a Si dangling bond (backed by two Si and one O) with P in place of the Si near the interface of SiO2 on Si0.75Ge0.25(001) strained to Si (0.8 Å from interface 2 on the Si0.75Ge0.25 side) was studied in DFT-r2SCAN (remark: one site in one model; not checked against measurements), where its passivation reaction energy (negative if exothermic) exchanging atoms with black P and Si (Fermi level at mid-gap of Si0.75Ge0.25) equals -0.20 eV.
Within DFT-r2SCAN, a Si dangling bond (backed by three Si, a centre of the Pb family) with P in place of the Si near the interface of Si(001)/Si2N2O system (in the silicon, 0.9 Å away from interface 1) (remark: one site in one model; not checked against measurements) is found to have a passivation reaction energy (negative if exothermic) exchanging atoms with black P and Si (Fermi level at mid-gap of Si) of -0.99 eV.